Simulation summary

rhombohedral Y<sub>2</sub>Ga<sub>2</sub>Se [R-3m] by SevenNet-0 (machine-learned potential) (remark: without LO-TO splitting) => maximum zone-center phonon frequency (no LO-TO splitting) 214 cm^-1
monoclinic Mg<sub>2</sub>Cd<sub>3</sub>Se<sub>2</sub>Te<sub>3</sub> [Cm], point defect Bi<sub>Te</sub> (site 2 of 3), site fraction 1/9 by DFT-HSE06 (remark: doubtful: it includes the strain energy of another functional's geometry) => energy of substitution 2.5 eV
Y8P3S4 [C2/m], neutral Y vacancy (next to 3 P and 3 S), 30-atom cell by DFT-PBEsol => density of states within about 0.4 eV of the Fermi energy 0.341 states/eV per atom
triclinic Mg<sub>2</sub>Pb<sub>5</sub>Se<sub>7</sub> [P-1], point defect Au<sub>Mg</sub>, site fraction 1/4 by vdW-DF-cx => computed largest energy gap near the Fermi level 0.575 eV, computed highest occupied to lowest unoccupied eigenvalue gap 0.000 eV
orthorhombic Sc<sub>4</sub>IrAl<sub>3</sub> [Pmmm], point defect Va<sub>Al</sub><sup>×</sup> (next to 4 Al, 2 Ir and 8 Sc), 32-atom host supercell by DFT-PBEsol => density of states within about 0.4 eV of the Fermi energy 0.482 states/eV per atom
orthorhombic Hf<sub>3</sub>Zr<sub>2</sub>Mn(100) [Cmmm], 9.7-Å-thick slab by r²SCAN+rVV10 => density of states within about 0.2 eV of the Fermi energy 1.199 states/eV per atom
hexagonal Nb<sub>4</sub>CuGaC<sub>2</sub>(11-20) [P-6m2], 6.2-Å-thick slab by DFT-HSE06 => density of states within about 0.2 eV of the Fermi energy 0.426 states/eV per atom
tetragonal W<sub>2</sub>B [I4/mcm], point defect Va<sub>B</sub><sup>×</sup>, 24-atom host supercell by DFT-PBEsol => density of states within about 0.4 eV of the Fermi energy 0.530 states/eV per atom
trigonal HfPt<sub>4</sub>Se<sub>9</sub>Te [P3m1], point defect Va<sub>Pt</sub><sup>×</sup> (site 4 of 4), 45-atom simulation cell, with respect to the elemental phases by HSE06+D3(BJ) (remark: doubtful: it includes the strain energy of another functional's geometry) => ΔE<sub>f</sub> 4.8 eV
YScAuAg [P4mm], (110) surface, 7.3 Å film by DFT-r2SCAN => surface formation energy 1.1 J m-2
monoclinic Pt<sub>3</sub>Sn<sub>4</sub> [C2/m] by DFT-PBEsol => density of states within about 0.4 eV of the Fermi energy 0.330 states/eV per atom
LiAgSO4 [I-4], (100) surface, 7.6 Å film by WC => computed direct gap E<sub>g</sub>,dir 2.868 eV
cubic CeMnNi<sub>4</sub> [F-43m], point defect La<sub>Ce</sub>, site fraction 1/4 by DFT-r2SCAN => density of states within about 0.4 eV of the Fermi energy 0.803 states/eV per atom, degree of spin polarisation around E<sub>F</sub> -49.49 %, net spin magnetization integrated over the cell 20.62 μB, largest on-site spin moment 4.087 μB
tetragonal GdPt<sub>2</sub>Ge<sub>2</sub>(100) [P4/nmm], 6.4-Å-thick slab by DFT-r2SCAN => density of states within about 0.2 eV of the Fermi energy 0.567 states/eV per atom, largest on-site spin moment 7.164 μB
SrCaSi4 [I-4m2], (100) surface, 8.6 Å film by DFT-HSE06 (remark: doubtful: it includes the strain energy of another functional's geometry) => surface formation energy 0.8 J m-2
tetragonal Pb<sub>4</sub>SSe<sub>2</sub>Te(110) [P4/mmm], 15.4-Å-thick slab by DFT-HSE06 => computed electronic band gap 0.8 eV
tetragonal Pb<sub>2</sub>FeTaO<sub>6</sub>(100) [I4/m], 8.4-Å-thick slab by DFT-HSE06 (remark: not the ground state) => IP 6.5 eV
tetragonal PrMnSi [P4/nmm] by v2-sregTM => net magnetic moment μ 1.4 μ_B/atom
orthorhombic Rh<sub>5</sub>Ge<sub>2</sub>Si(100) [Pbam], 8.1-Å-thick slab by HISS => density of states within about 0.2 eV of the Fermi energy 0.508 states/eV per atom
tetragonal CaCo<sub>4</sub>In<sub>6</sub>(001) [I-42m], 4.8-Å-thick slab by DFT-PBEsol => surface formation energy 1.3 J m-2
defect stannite ZnGa2Se4 [I-42m], neutral Ga interstitial, 35-atom cell, from the pure elements by DFT-PBEsol => ΔE<sub>f</sub> 2.3 eV
rhombohedral MgCN<sub>2</sub> [R-3m], point defect Ge<sub>N</sub>, site fraction 1/32 by DFT-PBEsol => net spin magnetization integrated over the cell 1 μB, largest on-site spin moment 0.086 μB
tetragonal MgCo<sub>4</sub>Ge<sub>6</sub>(001) [I-42m], 8.6-Å-thick slab by vdW-DF3-opt2 (remark: doubtful: it includes the strain energy of another functional's geometry) => surface formation energy 1.6 J m-2
orthorhombic VNbO<sub>4</sub> [Pmma] by DFT-PBEsol => net magnetic moment μ 0.3 μ_B/atom